Simulation summary

We ran mBEEF on neutral antisite scandium on the yttrium sublattice (site 2 of 3) in Y3Sc2GaN6 in No. 8 (36-atom supercell, referenced to the pure elements) (remark: doubtful: it includes the strain energy of another functional's geometry) and found that its E_f is -0.12 eV. We ran LDA on neutral antisite copper on the germanium sublattice (site 1 of 2) in Ba2CuGe3 in No. 69 (24-atom supercell, referenced to the pure elements) (remark: doubtful: it includes the strain energy of another functional's geometry) and found that its E_f is 1.61 eV. We ran PET-OMAD-S (machine-learned potential) on neutral antisite molybdenum on the zinc sublattice in MoRh2Zn in No. 123 (32-atom supercell, referenced to the pure elements) and found that its E_f is 1.13 eV. When a neutral Ga-on-Y antisite in YPt6Ga in P4/mmm (32-atom cell, from the pure elements) is calculated with MACE-MPA-0 (machine-learned potential), the E_f is 2.47 eV. When a neutral yttrium-site vacancy (site 1 of 2) in Y4SnN2S in No. 187 (32-atom supercell, referenced to the pure elements) is calculated with LDA (remark: doubtful: it includes the strain energy of another functional's geometry), the E_f is 3.99 eV. We ran r²SCAN on neutral antisite calcium on the selenium sublattice (next to 3 Ca and 3 La) in Ca3La5Se8 in No. 166 (32-atom supercell, referenced to the pure elements) and found that its E_f is 7.42 eV. When a neutral sulfur-site vacancy (site 1 of 3) in ordered PtS0.75Te1.25 in No. 156 (36-atom supercell, referenced to the pure elements) is calculated with optB88-vdW (remark: doubtful: it includes the strain energy of another functional's geometry), the E_f is 1.91 eV. We ran HSE06 on a neutral iodine-site vacancy (next to 2 Mg) in Cs2MgI4 in No. 139 (35-atom supercell, referenced to the pure elements) (remark: doubtful: it includes the strain energy of another functional's geometry) and found that its E_f is 3.26 eV. We ran r²SCAN on a neutral tin-site vacancy in ordered Sn0.25Si0.25Ge0.5 in No. 115 (32-atom supercell, referenced to the pure elements) (remark: doubtful) and found that its E_f is 2.44 eV. We ran r²SCAN+SOC on neutral antisite tantalum on the tungsten sublattice (site 2 of 6) in ordered Ta0.5Nb0.5W7 in No. 65 (32-atom supercell, referenced to the pure elements) (remark: doubtful: it includes the strain energy of another functional's geometry) and found that its E_f is -0.37 eV. We ran MACE-MPA-0 (machine-learned potential) on a neutral Cu vacancy in Cu2ZnSiSSe3 in P1 (40-atom cell, from the pure elements) and found that its E_f is 0.14 eV. When a neutral aluminum-site vacancy (site 2 of 2) in TiAgAl2 in No. 119 (36-atom supercell, referenced to the pure elements) is calculated with PET-MAD-S 1.6 (machine-learned potential), the E_f is 1.88 eV. We ran GGA-PBEsol on a neutral tellurium-site vacancy (site 1 of 6) in Sc2Te3 in No. 2 (Sc-rich environment, 40 atoms per supercell) (remark: doubtful) and found that its E_f is 1.07 eV. When a neutral nitrogen interstitial defect in Mg2Ir3Zn3 in No. 38 (24-atom supercell, referenced to the pure elements) is calculated with r²SCAN-L (remark: doubtful: it includes the strain energy of another functional's geometry), the E_f is 0.69 eV. When a neutral tellurium-site vacancy (site 1 of 2) in Ge6SSe3Te2 in No. 1 (36-atom supercell, referenced to the pure elements) is calculated with HSE06 (remark: doubtful: it includes the strain energy of another functional's geometry), the E_f is 1.67 eV. When neutral antisite rhodium on the aluminum sublattice (8-fold site) in RhAl3 in No. 136 (Rh-rich environment, 32 atoms per supercell) is calculated with PET-OMAD-S (machine-learned potential), the E_f is -1.41 eV.